* interstitial Pt in amorphous Ta2N, starting positions at the largest voids, after relaxation, mean over sites: RPBE on r2SCAN geometries (remark: the same calculation in r2SCAN missed its lab check; a learned potential made the glass; other atoms move most in some hops; some hops don't start from their lowest state; single hops understate the barrier to diffusion) activation energy of the lowest-barrier elementary jump 1.97 eV, E_sol at the saddle point of the easiest hop, referenced to bulk Pt 1.03 eV
* gas-phase reaction SiMe3(NC4H8) + H2O → SiMe3(OH) + pyrrolidine, NC4H8: pyrrolidino: CCSD(T)//PBE0-D3(BJ) (remark: not checked against measurements) heat of reaction at 298 K (ΔH, negative if exothermic) -36.7 kJ/mol
* reaction Ni(EtCp)2* + H* → Ni(EtCp)* + EtCpH* on Ni/Si-terminated NiSi(111), EtCpH: 1-ethylcyclopentadiene: r2SCAN+rVV10//rev-vdW-DF2 (remark: the same calculation in rev-vdW-DF2 missed its lab check; the path may rise further; only an estimate, as no saddle converged) E_act vs. separately adsorbed reactants 1.85 eV
* diamond cubic Si (Fd-3m, cubic), nearest-neighbor Ga_Si–Pt_Si pair, charge +1, atom: Si with 1 Pt at 2.35 Å and 3 Si at 2.37 to 2.38 Å, 2.3 Å from the defect: HSE06 ΔSCF on r2SCAN geometries (remark: such values missed their lab check; one k-point can split like atoms by about 0.3 eV; the frozen core may make Si's shifts 10 to 20% too large) Si 2p core-level shift (CLS) referenced to the ideal bulk crystal 0.66 eV
* the gas-phase dissociative ionization e⁻ + IrCp(PMe3) → IrCp + PMe3⁺ + 2 e⁻: PBE0-D3(BJ)//ωB97X-D3(BJ) (remark: not checked against measurements) thermochemical threshold at 0 K 10.58 eV
* elementary step Al(CH3)Br2* + * → AlBr2* + CH3* on Mo(111): rev-vdW-DF2 (remark: this method missed its lab check) forward barrier Ea,fwd, referenced to the adsorbed reactant 0.54 eV, TS energy vs. gas-phase reactant -3.19 eV
* NO on Ru(0001), slab cell with a surface area of 1.02 nm²: RPBE//rev-vdW-DF2 adsorption energy per adsorbate averaged over the adlayer, 1.0 per square nanometre, negative if bound -2.18 eV, adsorption energy per adsorbate averaged over the adlayer, 3.9 per square nanometre, negative if bound -2.09 eV, adsorption energy per adsorbate averaged over the adlayer, 7.9 per square nanometre, negative if bound -2.02 eV, adsorption energy per adsorbate averaged over the adlayer, 9.8 per square nanometre, negative if bound -1.95 eV, adsorption energy per adsorbate averaged over the adlayer, 11.8 per square nanometre, negative if bound -1.91 eV, adsorption energy per adsorbate averaged over the adlayer, 13.8 per square nanometre, negative if bound -1.63 eV
* gas-phase dissociation Ni(EtCp)H⁺ → Ni(EtCp) + H⁺: ωB97M-V//ωB97X-D3(BJ) (remark: not checked against measurements) reaction energy for dissociation at 0 K 8.69 eV